{"formula": "HfO4Zr", "sg": "P-1", "case": "aluminum interstitial defect, chemically ordered alloy", "xc": "r²SCAN", "Q_Bader(Al), q = +3 [e]": 2.56, "Q_Bader(Al), q = +1 [e]": 1.76}
{"formula": "fluorinated α-Al2O3(0001) with 10.2×10¹⁴ F/cm²", "case": "top Al atom (originally bonded to 3 F and 3 O) carrying 3 hfac (the surface has 3 F fewer), surface: rebuilt, cell area: 1.37 nm²", "xc": "r²SCAN+rVV10", "remark": "a state may be metastable; crowded by its periodic images; the starting site has a lower form; the surface has many rebuilt forms, and lower ones may exist", "atoms-in-molecules (AIM) Bader charge of Al [e]": 2.62, "total ligand charge from Bader analysis [e]": -2.61, "outward shift of the Al atom [Å]": 2.48, "shortest Al-surface bond distance, d_min [Å]": 1.76, "remaining surface coordination of the Al atom, ligands excluded": 1}